Simulation summary

LAK on r²SCAN geometries gives an O atom (bonded to 2 In and 1 Ga; 2.77 Å from the defect) at an O vacancy (charge +2; the missing O was bonded to 3 In; nearest metals In at 2.3 Å, In at 2.4 Å, In at 2.7 Å, Ga at 3.0 Å and Zn at 3.1 Å) in amorphous indium gallium zinc oxide with an atomic ratio of In:Ga:Zn = 4:2:3 (remark: such values missed their lab check; a learned potential made the glass; includes a lasting rearrangement of the glass) a ¹⁷O quadrupole coupling constant (C_Q) of 4.20 MHz.